{"formula": "rhombohedral RbBO₂ (rubidium metaborate)", "sg": "R-3c, No. 167", "xc": "DFT-r2SCAN", "hydrogenic donor binding energy [meV]": 363.45, "hydrogenic donor radius [Å]": 4.0, "static permittivity εs in the screened Coulomb potential of a point charge": 5.7}
{"formula": "MgAl2SiN4", "sg": "Pc", "xc": "DFT-r2SCAN", "hydrogenic donor binding energy [meV]": 81.5, "hydrogenic donor radius [Å]": 10.8, "static permittivity εs in the screened Coulomb potential of a point charge": 8.2}
{"formula": "orthorhombic In₄AsP₃", "sg": "Amm2, No. 38", "xc": "r2SCAN+rVV10", "hydrogenic donor binding energy [meV]": 4.8, "hydrogenic donor radius [Å]": 114.3, "static permittivity εs in the screened Coulomb potential of a point charge": 13.2}
{"formula": "monoclinic SnTeS", "sg": "P2₁/c, No. 14", "xc": "r2SCAN+rVV10", "hydrogenic donor binding energy [meV]": 78.1, "hydrogenic donor radius [Å]": 9.0, "static permittivity εs in the screened Coulomb potential of a point charge": 10.2}
{"formula": "spinel magnesium thioaluminate", "xc": "DFT-r2SCAN", "hydrogenic donor binding energy [meV]": 65.8, "hydrogenic donor radius [Å]": 11.0, "static permittivity εs in the screened Coulomb potential of a point charge": 9.9}
{"formula": "Cu2MgSiS4", "sg": "Pmn21", "xc": "DFT-r2SCAN", "hydrogenic donor binding energy [meV]": 62.3, "hydrogenic donor radius [Å]": 14.4, "static permittivity εs in the screened Coulomb potential of a point charge": 8.0}
{"formula": "tetragonal LiHg₂GaS₄", "sg": "I-42m, No. 121", "xc": "r2SCAN+rVV10", "hydrogenic donor binding energy [meV]": 14.1, "hydrogenic donor radius [Å]": 36.8, "static permittivity εs in the screened Coulomb potential of a point charge": 14.0}
{"formula": "Ba4Si2Te5Se3", "sg": "P1", "xc": "r2SCAN+rVV10", "hydrogenic donor binding energy [meV]": 118.6, "hydrogenic donor radius [Å]": 4.89, "static permittivity εs in the screened Coulomb potential of a point charge": 12.3}